MgI2 on SnS2; r2SCAN+rVV10; Eb 10.2 meV/Å^2; interfacial distance 3.61 Å; potential step due to the interface dipole -0.0601 eV
BiOCl on InSe; r2SCAN+rVV10; Eb 11.1 meV/Å^2; interfacial distance 3.42 Å; potential step due to the interface dipole -0.0389 eV
1L-LaOI/1L-BiITe; r2SCAN+rVV10; Eb 10.2 meV/Å^2; interfacial distance 3.80 Å; potential step due to the interface dipole -0.0682 eV
1L-MoSeTe/1L-PtSeTe; r2SCAN+rVV10; Eb 15.6 meV/Å^2; interfacial distance 3.90 Å; potential step due to the interface dipole -0.108 eV
1L-YOBr/1L-GeBi2Te4; r2SCAN+rVV10; Eb 11.6 meV/Å^2; interfacial distance 3.65 Å; potential step due to the interface dipole -0.0987 eV
1L-MoSeTe/1L-PtSeS; r2SCAN+rVV10; Eb 16.4 meV/Å^2; interfacial distance 3.60 Å; potential step due to the interface dipole -0.278 eV
1L-SnS/1L-CdPSe3; r2SCAN+rVV10; Eb 15.3 meV/Å^2; interfacial distance 3.45 Å; potential step due to the interface dipole 0.0180 eV
1L-ZrNI/1L-MoSSe; r2SCAN+rVV10; Eb 16.1 meV/Å^2; interfacial distance 3.66 Å; potential step due to the interface dipole -0.0751 eV
1L-WTeSe/1L-SnS; r2SCAN+rVV10; Eb 19.4 meV/Å^2; interfacial distance 3.39 Å; potential step due to the interface dipole 0.0390 eV
Mo0.75W0.25S2 on MgAl2S4; r2SCAN+rVV10; Eb 14.8 meV/Å^2; interfacial distance 3.36 Å; potential step due to the interface dipole 0.118 eV
1L-CdBr2/1L-HfSSe; r2SCAN+rVV10; Eb 11.2 meV/Å^2; interfacial distance 3.50 Å; potential step due to the interface dipole -0.0700 eV
1L-MoTe2/1L-PbI2; r2SCAN+rVV10; Eb 11.6 meV/Å^2; interfacial distance 3.86 Å; potential step due to the interface dipole 0.0371 eV
1L-TeO2/1L-BiTeI; r2SCAN+rVV10; Eb 12.2 meV/Å^2; interfacial distance 3.26 Å; potential step due to the interface dipole -0.00577 eV
1L-LaOI/1L-Cu2WS4; r2SCAN+rVV10; Eb 10.4 meV/Å^2; interfacial distance 3.52 Å; potential step due to the interface dipole -0.0604 eV
1L-ZrSSe/1L-PtSe2; r2SCAN+rVV10; Eb 14.6 meV/Å^2; interfacial distance 3.39 Å; potential step due to the interface dipole 0.0773 eV
1L-CaFI/1L-MoSi2N4; r2SCAN+rVV10; Eb 14.1 meV/Å^2; interfacial distance 3.57 Å; potential step due to the interface dipole 0.0211 eV
1L-MoS2/1L-PtTe2; r2SCAN+rVV10; Eb 16.0 meV/Å^2; interfacial distance 3.57 Å; potential step due to the interface dipole 0.0937 eV
SnO on MoTeS; r2SCAN+rVV10; Eb 14.5 meV/Å^2; interfacial distance 3.55 Å; potential step due to the interface dipole -0.277 eV
ScOBr on BiTeBr; r2SCAN+rVV10; Eb 8.82 meV/Å^2; interfacial distance 3.47 Å; potential step due to the interface dipole -0.00587 eV
PdS2 on PtTe2; r2SCAN+rVV10; Eb 16.0 meV/Å^2; interfacial distance 3.37 Å; potential step due to the interface dipole -0.00171 eV
1L-MgBr2/1L-CdI2; r2SCAN+rVV10; Eb 8.80 meV/Å^2; interfacial distance 3.78 Å; potential step due to the interface dipole -0.0205 eV
1L-In2Se3-up/1L-PbI2; r2SCAN+rVV10; Eb 10.1 meV/Å^2; interfacial distance 3.60 Å; potential step due to the interface dipole 0.110 eV
1L-ZrS3/1L-PtTeSe; r2SCAN+rVV10; Eb 16.0 meV/Å^2; interfacial distance 3.34 Å; potential step due to the interface dipole -0.108 eV
1L-Bi2Te2Se/1L-MgAl2S4; r2SCAN+rVV10; Eb 12.5 meV/Å^2; interfacial distance 3.63 Å; potential step due to the interface dipole 0.0963 eV